Simulation summary

| Formula | Symmetry | Case | Functional | Remark | Result | measured |
|---|---|---|---|---|---|---|
| In2PAs | P-4m2 | +6.75% shear strain between [001] and [100] | r2SCAN | - | theoretical direct gap Eg,dir 0.307 eV | - |
| Cr2HF | P-4m2, tetragonal | - | PBE | not the ground state | V/N 10.7 Å³/atom | - |
| wurtzite SiC | - | +2.4% biaxial strain in the (10-10) plane | PBEsol | - | min. optical phonon freq. at Γ (imag. as negative) 252.2 cm⁻¹ | - |
| CrS2 | Fd-3m, cubic | started as R-3m | LDA | doubtful: it includes the strain energy of another functional's geometry | E_f -0.60 eV/atom | - |
| NaCuSn | P63/mmc | - | PBE | - | V/N 20.3 Å³/atom | - |
| GaAl5As6 | Pmm2, orthorhombic | - | PBE+D4 | - | CBM effective mass 0.10 m₀ | - |
| NbN | I4_1md, tetragonal | - | SevenNet-0 (machine-learned potential) | without LO-TO splitting | top zone-centre optical mode 546 cm⁻¹ | - |
| CdSnS2 | P4mm | - | rev-vdW-DF2 | - | unit-cell edge length a 5.030 Å; lattice parameter c 3.856 Å; calculated density 5.026 g/cm³; avg. NN distance rNN 2.645 Å; minimum first-shell distance around Sn 2.821 Å; first-shell Sn bond distance (max.) 2.821 Å | - |
| K2TaNbO6 | R3m, rhombohedral | at 4 GPa | revPBE | doubtful | hole effective mass mh* harmonically averaged over directions 1.491 m₀ | - |
| PdCo3GeSi3 | Pm, monoclinic | - | r2SCAN | - | E_f -0.35 eV/atom | - |
| MgCd2ZnS4 | P3m1 | - | PBEsol | - | bulk modulus B0 63 GPa | - |
| HfPdS4 | P2/m | - | vdW-DF-C09 | - | arithmetic mean of the Voigt and Reuss shear moduli 28.58 GPa; E_VRH 72.01 GPa; Poisson's ratio νH in the Hill approximation 0.260 | - |
| Zr3TiO8 | C222, orthorhombic | -0.75% biaxial strain in the (100) plane | PBEsol | - | first-shell Ti bond distance (max.) 2.017 Å; εzz (z normal to the (100) plane) 0.935 % | - |
| alpha-PbO2-type GeO2 | - | - | PBE | - | calculated density 6.067 g/cm³; avg. NN distance rNN 1.897 Å; unit-cell edge length a 4.374 Å; unit cell dimension b 5.410 Å; lattice parameter c 4.840 Å; smallest separation between any germanium atom and another atom 1.897 Å | GeO2 (α): density = 6.239 g/cm³ |
| AlSbO4 | P3_121, trigonal | - | PBE | - | CBM effective mass 0.51 m₀ | - |
| CdHgZn2S4 | P3m1, trigonal | -3% biaxial strain in the (0001) plane | PBEsol | - | theoretical direct gap Eg,dir 0.486 eV | - |
| GeSb2S4 | R-3m, rhombohedral | -0.5% biaxial strain in the (0001) plane | r2SCAN | - | density of electronic states g(E) within roughly 0.2 eV on either side of the Fermi level 0.342 states/eV per atom | - |
| NiWMo2 | Cmm2, orthorhombic | +1.6% uniaxial strain along [100], other dimensions held | r2SCAN | - | density of electronic states g(E) within roughly 0.2 eV on either side of the Fermi level 0.750 states/eV per atom; average electron speed at the Fermi level 4.664 10⁵ m/s | - |
| InGaY2N4 | P-42m, tetragonal | +0.75% biaxial strain in the (100) plane | PBE | - | V/N 16.1 Å³/atom | - |
| ScB3N4 | Imm2, orthorhombic | at 3 GPa | rVV10 | - | density of electronic states g(E) within roughly 0.2 eV on either side of the Fermi level 0.118 states/eV per atom | - |
| PtFeSn2O6 | Cmmm, orthorhombic | - | PBE+U | - | V/N 12.7 Å³/atom | - |
| FeI2 | P-3m1, trigonal | -1% uniaxial strain along [11-20] | rev-vdW-DF2 | - | density of electronic states g(E) within roughly 0.4 eV on either side of the Fermi level 1.059 states/eV per atom; largest single-site spin moment (m_max) 3.336 μB; E_strain 0.442 meV/atom; uniaxial normal stress (compression negative) -0.531 GPa | unstrained FeI2 (CdI2 type, P-3m1): ordered moment = 3.7 μB (for Fe) |
| GeSi7 | Pmm2 | at 3 GPa | PET-OMat-S (machine-learned potential) | - | V/N 20.1 Å³/atom | - |
| Co2GaAl | P4/mmm, tetragonal | +2% uniaxial strain along [110] | PET-OMat-S (machine-learned potential) | - | E_strain 3.224 meV/atom; uniaxial normal stress (compression negative) 4.455 GPa | - |